First-principles data

[LAK on r²SCAN geometries] glassy InGaZnO4, Zn atom (bonded to 4 O; 3.78 Å from the defect) at an O vacancy (charge 0; the missing O was bonded to 2 In, 1 Ga and 1 Zn; nearest metals In at 1.9 Å, Zn at 2.0 Å, Ga at 2.0 Å, In at 2.1 Å and Zn at 3.3 Å) (remark: such values missed their lab check; a learned potential made the glass): C_Q(⁶⁷Zn) = 30.3 MHz
[HSE06 on r²SCAN geometries] non-crystalline In–Ga–Zn oxide with [In]:[Ga]:[Zn] = 5:1:6, Zn atom (neighbours O at 1.92, 2.00, 2.01 and 2.02 Å; nearest metal Zn at 2.86 Å; 3.33 Å from the defect) at an O vacancy (charge +2; the missing O was bonded to 1 In, 1 Ga and 1 Zn; nearest metals Zn at 2.4 Å, Ga at 2.7 Å, In at 2.8 Å, Zn at 3.2 Å and Zn at 3.3 Å) (remark: such values missed their lab check; a learned potential made the glass): C_Q(⁶⁷Zn) = 22.9 MHz, asymmetry parameter η of the electric field gradient tensor = 0.30
[LAK on r²SCAN geometries] amorphous oxide of In and Zn in the atomic ratio 1:2, Zn atom (bonded to 4 O; 3.70 Å from the defect) at an O vacancy (charge 0; the missing O was bonded to 3 In and 1 Zn; nearest metals In at 1.2 Å, Zn at 2.1 Å, In at 2.3 Å, In at 3.1 Å and In at 3.2 Å) (remark: such values missed their lab check; a learned potential made the glass; the structure isn't a minimum in HSE06): C_Q(⁶⁷Zn) = 29.6 MHz
[HSE06 on r²SCAN geometries] non-crystalline In–Ga–Zn oxide with [In]:[Ga]:[Zn] = 1:1:4, Zn atom (bonded to 4 O; to 5 O without the defect; 3.89 Å from the defect) at an O vacancy holding two H (charge 0; as two H on metals; the missing O was bonded to 1 In and 3 Zn; nearest metals Zn at 1.9 Å, Zn at 2.1 Å, Zn at 2.3 Å, In at 2.6 Å and Zn at 3.1 Å) (remark: such values missed their lab check; a learned potential made the glass): C_Q(⁶⁷Zn) = -14.0 MHz
[r²SCAN] amorphous oxide of In and Zn in the atomic ratio 1:3, Zn atom (bonded to 3 O; to 4 O without the defect; 2.52 Å from the defect) at an O vacancy holding one H (charge +1; as H on metal; the missing O was bonded to 1 In and 3 Zn; nearest metals Zn at 1.9 Å, Zn at 1.9 Å, Zn at 2.5 Å, In at 2.7 Å and In at 3.3 Å) (remark: such values missed their lab check; a learned potential made the glass; the structure isn't a minimum in HSE06): C_Q(⁶⁷Zn) = 51.8 MHz, asymmetry parameter η of the electric field gradient tensor = 0.38
[r²SCAN with semicore states] non-crystalline In–Ga–Zn oxide with [In]:[Ga]:[Zn] = 1:1:2, Zn atom (bonded to 5 O at 1.92 to 2.44 Å), pristine, quenched model 2 (remark: such values missed their lab check; a learned potential made the glass): C_Q(⁶⁷Zn) = 21.9 MHz
[r²SCAN with semicore states] amorphous oxide of Ga and Zn in the atomic ratio 1:5, Zn atom (bonded to 4 O at 1.96 to 2.03 Å) (the lower in coupling of 2 such), pristine, quenched model 1 (remark: such values missed their lab check; a learned potential made the glass): C_Q(⁶⁷Zn) = -18.8 MHz
[r²SCAN] non-crystalline In–Ga–Zn oxide with [In]:[Ga]:[Zn] = 2:2:1, Zn atom (neighbours O at 1.92, 1.98, 2.01 and 2.49 Å; H at 1.68 Å; nearest metal Ga at 2.87 Å; 1.68 Å from the defect) at interstitial H (charge -1; as H on metal; nearest metals Zn at 1.7 Å, Ga at 1.7 Å, Ga at 3.1 Å, Ga at 3.4 Å and Zn at 3.5 Å) (remark: such values missed their lab check; a learned potential made the glass; usually not the lowest form at this charge): C_Q(⁶⁷Zn) = -10.7 MHz, asymmetry parameter η of the electric field gradient tensor = 0.74
[HSE06 on r²SCAN geometries] non-crystalline In–Ga–Zn oxide with [In]:[Ga]:[Zn] = 1:3:2, Zn atom (bonded to 5 O; 3.87 Å from the defect) at an O vacancy (charge +2; the missing O was bonded to 1 In, 1 Ga and 1 Zn; nearest metals Zn at 1.7 Å, Ga at 2.0 Å, In at 2.3 Å, Ga at 2.6 Å and Ga at 2.8 Å) (remark: such values missed their lab check; a learned potential made the glass): C_Q(⁶⁷Zn) = -21.5 MHz
[HSE06 on r²SCAN geometries] amorphous oxide of In and Zn in the atomic ratio 1:5, Zn atom (bonded to 3 O and 1 H; to 4 O without the defect; 1.73 Å from the defect) at an O vacancy holding one H (charge -1; as H on metal; the missing O was bonded to 1 In and 3 Zn; nearest metals Zn at 1.8 Å, Zn at 2.2 Å, In at 2.3 Å, Zn at 2.5 Å and Zn at 3.1 Å) (remark: such values missed their lab check; a learned potential made the glass; it may ionize in a larger cell; metals trap two of the electrons, and in HSE06 such forms are almost never as stable as charge +1): C_Q(⁶⁷Zn) = -21.5 MHz
[LAK on r²SCAN geometries] non-crystalline In–Ga–Zn oxide with [In]:[Ga]:[Zn] = 1:3:6, Zn atom (bonded to 4 O; 2.18 Å from the defect) at an O vacancy holding one H (charge +1; as H on metal; the missing O was bonded to 2 In, 1 Ga and 1 Zn; nearest metals In at 1.8 Å, Zn at 2.2 Å, Ga at 2.2 Å, In at 2.5 Å and Zn at 3.4 Å) (remark: such values missed their lab check; a learned potential made the glass; includes a lasting rearrangement of the glass): C_Q(⁶⁷Zn) = 25.4 MHz
[LAK on r²SCAN geometries] amorphous oxide of Ga and Zn in the atomic ratio 1:2, Zn atom (bonded to 5 O at 1.98 to 2.30 Å), pristine, quenched model 1 (remark: such values missed their lab check; a learned potential made the glass; the sign means little, as η is near 1): C_Q(⁶⁷Zn) = -14.9 MHz
[LAK on r²SCAN geometries] non-crystalline In–Ga–Zn oxide with [In]:[Ga]:[Zn] = 2:1:3, Zn atom (bonded to 4 O at 1.91 to 2.03 Å), pristine, quenched model 1 (remark: such values missed their lab check; a learned potential made the glass): C_Q(⁶⁷Zn) = 24.2 MHz
[HSE06 on r²SCAN geometries] non-crystalline In–Ga–Zn oxide with [In]:[Ga]:[Zn] = 2:1:1, Zn atom (bonded to 4 O; 2.83 Å from the defect) at an O vacancy (charge 0; the missing O was bonded to 1 In, 1 Ga and 2 Zn; nearest metals In at 1.5 Å, Ga at 1.8 Å, Zn at 1.8 Å, Zn at 2.8 Å and Ga at 3.7 Å) (remark: such values missed their lab check; a learned potential made the glass): C_Q(⁶⁷Zn) = -23.2 MHz
[r²SCAN] non-crystalline In–Ga–Zn oxide with [In]:[Ga]:[Zn] = 4:2:3, Zn atom (bonded to 4 O; 3.32 Å from the defect) at an O vacancy (charge +2; the missing O was bonded to 1 In, 1 Ga and 1 Zn; nearest metals Zn at 2.2 Å, In at 2.2 Å, Ga at 2.3 Å, Zn at 3.3 Å and In at 3.4 Å) (remark: such values missed their lab check; a learned potential made the glass; the sign means little, as η is near 1): C_Q(⁶⁷Zn) = 20.6 MHz, asymmetry parameter η of the electric field gradient tensor = 1
[r²SCAN] amorphous oxide of Ga and Zn in the atomic ratio 1:1, Zn atom (bonded to 4 O at 1.90 to 2.07 Å), pristine, quenched model 1 (remark: such values missed their lab check; a learned potential made the glass): C_Q(⁶⁷Zn) = -24.9 MHz, asymmetry parameter η of the electric field gradient tensor = 0.38